Calculated properties

1. SrPb2Te3 [P-3m1, No. 164]: LDA (VWN) hole effective mass (harmonic mean over directions) 0.254 m_0
2. MgZn3SeTe3 [R3m], on the lattice of MgCd3SeTe3: DFT (PBEsol) hole effective mass (harmonic mean over directions) 0.174 m_0, VRH shear modulus G 18.69 GPa, Young's modulus E in the Hill approximation 43.87 GPa, c11 51.00 GPa, c12 10.19 GPa